DFT results

With HSE, we obtain for HfZrO in P3m1 a density of states within about 0.2 eV of the Fermi energy of 0.198 states/eV per atom and an average Fermi velocity of 7.852 10⁵ m/s.
Calculations on V₃Rh₂Pt in P4/mmm with HSE yield a density of states within about 0.2 eV of the Fermi energy of 0.725 states/eV per atom.
Calculations on substitutional gold on the nickel site (Au_Ni) in MgNiSi in P4/nmm (1 out of 8) with r2SCAN+rVV10 yield an energy of substitution of 1.07 eV.
With r²SCAN, we obtain for Sc2AlSi2 in P4/mbm a density of states within about 0.2 eV of the Fermi energy of 0.303 states/eV per atom.
Calculations on RbK₂OsO₄ in I-4m2 with rMS-RPBEl yield a largest atomic spin magnetic moment of 0.603 Bohr magnetons.
With r2SCAN-L, we obtain for substitutional hafnium on the zirconium site (Hf_Zr) in Zr₃TiWSi₃ in P-6c2 (1 out of 12) (remark: doubtful: it includes the strain energy of another functional's geometry) an energy of substitution of 0.09 eV.
Calculations on a neutral phosphorus self-interstitial (Pᵢ) in BaGaP₂O₈ in C2/m (36-atom simulation cell, with respect to the elemental phases) with r²SCAN yield a formation energy E_f of -4.93 eV.
With BEEF-vdW, we obtain for the (11-20) surface of Cd3Hg2SeTe4 in R3m (6.8 Å film) (remark: doubtful: it includes the strain energy of another functional's geometry) a surface energy γ of 0.22 J/m2.
Calculations on the (100) surface of La2Pt2Au in P4/mbm (11.5 Å film) with r²SCAN yield a calculated band gap of 0.00 eV.
Calculations on the (100) surface of LaNbPO in P4/nmm (12.0 Å thin film) with HISS yield a density of states within about 0.2 eV of the Fermi energy of 0.243 states/eV per atom.
Calculations on substitutional indium on the magnesium site (In_Mg) in MgHfNiZn in F-43m (1 out of 8) with GGA-PBEsol yield an energy of substitution of -0.30 eV.
Calculations on substitutional selenium on the bromine site (Se_Br) (23-fold site) in Sr₇H₁₂Br₂ in P-6 (1 out of 4) with HSE (remark: doubtful: a missing or small moment may come from starting with too little spin, or none) yield a calculated largest energy gap near the Fermi level of 4.603 eV.
With HSE, we obtain for substitutional sodium on the calcium site (Na_Ca) in CaGa₂O₄ in Fd-3m (1 out of 4) a calculated largest energy gap near the Fermi level of 3.580 eV, a calculated energy separation between the highest filled and lowest empty states of 0.000 eV, a total spin moment per cell of 1 Bohr magnetons and a largest atomic spin magnetic moment of 0.246 Bohr magnetons.
With r²SCAN, we obtain for BiGaO3 in P21/c an electron band mass of 1.46 m_e.
Calculations on substitutional tin on the zinc site (Sn_Zn) (site 1 of 2) in 4H-ZnS (6.25% Sn doping) with GGA-PBEsol yield a calculated largest energy gap near the Fermi level of 0.722 eV and a calculated energy separation between the highest filled and lowest empty states of 0.722 eV. Experiment gives undoped ZnS (4H, P63mc) a band gap of 3.85 eV.
With GGA-PBEsol, we obtain for a neutral C vacancy (site 4 of 4) in M-carbon (C) in C2/m (32-atom cell) an average outward movement of the atoms coordinating the defect site of 0.098 angstrom and a displacement d_max of the most displaced host atom of 0.277 angstrom.